Calculated properties

According to r2SCAN, a near-interface interstitial H atom in the Al2O3-on-In0.5Ga0.5As(110) stack (0.2 Å into the amorphous Al2O3 from interface 2, the lower (110) face of In0.5Ga0.5As against Al2O3, bonded to 1 As at charge +1, bonded to 1 Al + 1 Ga at charge -1) (remark: one site in one model; one charge is only metastable; includes a wider rearrangement of the stack; the same calculation in HSE06 missed its lab check) has a trap energy ET − EV for the +1/-1 transition, with respect to the In0.5Ga0.5As valence band of 0.35 eV.